DFT results

crystal; symmetry; system; functional; net magnetic moment of the simulation cell (spin only) [Bohr magnetons]; highest spin moment of any atom [Bohr magnetons]
Sr4IrO6; R-3c; Ni substituting for Ir, 1 in 4; r2SCAN+rVV10; 3; 0.544